Calculated properties

trigonal BaBiMg2Sb [No. 156] by LDA -> directionally averaged hole effective mass (harmonic mean) 0.185 m_0, GH 25.79 GPa, VRH Young's modulus 63.85 GPa, stiffness matrix element C11 75.92 GPa, stiffness matrix element C12 23.73 GPa